Computed values

When defect complex of an oxygen vacancy and an added hydrogen atom near the a-SiO2/a-InGaZnO4 heterointerface (model 2) (0.4 Å into the amorphous SiO2 from interface 1) is calculated with HSE06 hybrid DFT (remark: one site in one model; shallow levels aren't counted; the passivant doesn't stay bonded at the defect; includes a wider rearrangement of the stack; its depth differs with its charge), the stable charge with the Fermi level at the VBM of amorphous InGaZnO4 is 3 e and the stable charge with the Fermi level at the CBM of amorphous InGaZnO4 is 1 e.